We ran anisotropic Eliashberg theory in PBEsol on NbCoLiSe4 (#160) and found that its superconducting temperature by anisotropic Eliashberg theory is 8.4 K.
We ran DFT-r2SCAN on Zr6AuBi (Pm-3) and found that its density is 9.03 g/cm³, its energy above competing phases is 18 meV/atom, its cohesive energy is 5.31 eV/atom and its states at Fermi level is 0.62 per eV per atom.
When CuLuAs2 (#129) is calculated with PBEsol, at 300 K with vibrations, the volume at 300 K with vibrations by PBEsol is 17.55 Å³ per atom.
When AgCa2LiP2 (#62) is calculated with DFT-HSE06, the calculated band gap is 1.36 eV.
When MoPbCa2O6 (#146) is calculated with DFT-r2SCAN, the volume is 13.7 Å³/atom.
We ran DFT-r2SCAN on Cd2Hg5Mg (#38) (non-spin-polarized) and found that its formation energy is -0.02 eV/atom.
We ran r²SCAN, averaged at 300 K on CaP (P-62m) and found that its mean hole mass is 0.54 mₑ.
We ran DFT-PBEsol on antiperovskite AlLa3N (#221) and found that its logarithmic mean energy of the phonons that couple is 12.9 meV, its London penetration depth without defects is 62 nm, its coherence length without defects is 2326 nm and its product of λ and the phonons' mean square energy is 141 meV².
When Pb6(Te2O6)(TeO3)2Br4 (C2/m) is calculated with G0W0@r²SCAN (with r²SCAN's spin-orbit coupling added), the calculated least direct gap by G0W0 with spin-orbit coupling is 3.97 eV and the calculated excess of the least direct gap over the band gap by G0W0 with spin-orbit coupling is 0.00 eV.
When BiNaO2 (#15) is calculated with DFT-PBE, the formation energy is -1.35 eV/atom.
When AgSbS2 (C2/c) is calculated with DFT-r2SCAN, the density is 5.45 g/cm³, the energy above competing phases is 36 meV/atom and the cohesive energy is 3.06 eV/atom. Measurements on AgSbS2 (miargyrite, C2/c) find a density of 5.26 g/cm³.
When AgTlTe (#62) is calculated with DFT-r2SCAN (remark: without LO-TO splitting), the highest zone-center phonon frequency is 128 cm-1.
We ran r²SCAN+rVV10 on Lu2CI2 (#166) and found that its calculated band gap is 0.65 eV.
We ran DFT-r2SCAN on scheelite-type sodium lanthanum double tungstate (#82) and found that its net magnetic moment is 0.00 μB/atom.
When Cs2ThO3 (caesium thorate) (#36) is calculated with DFT-r2SCAN, the net magnetic moment is 0.00 μB/atom.
When TeBr2Cl2 (#121) is calculated with DFT-HSE06, the calculated least direct gap is 3.52 eV.
We ran DFT-r2SCAN on Zr3MoC4 (R-3m) and found that its volume is 12.3 Å³/atom.
We ran DFT-r2SCAN on InBN2 (#166) and found that its mean electron effective mass is 0.36 m_e.
We ran DFT-PBEsol on BaSi4 (#139) and found that its net magnetic moment is 0.00 μB/atom.
When Ga2BaPH2 (#12) is calculated with DFT-r2SCAN, the net magnetic moment is 0.00 μB/atom.
When AlZn (#129) is calculated with phonons alone in PBEsol, at 300 K, the mean free path of electrons at 300 K is 18.2 nm.
When CuBaKO3 (#44) is calculated with DFT-PBE, the formation energy is -1.44 eV/atom.
We ran HSE06 with spin-orbit coupling on LuOI (P4/nmm) and found that its excess of the least direct gap over the band gap by HSE06 with spin-orbit coupling is 0.17 eV and its narrowing of HSE06's band gap by spin-orbit coupling is 0.22 eV.
We ran DFT-r2SCAN on LaBi2TaO7 (Imma) and found that its density-of-states mass of the electrons is 1.55 mₑ, its electron mass in the lightest direction is 0.34 mₑ, its electron mass in the heaviest direction is 3.03 mₑ, its electrons' distance to the next band at their edge is 0.22 eV, its density-of-states mass of the holes is 3.28 mₑ and its hole mass in the lightest direction is 1.47 mₑ.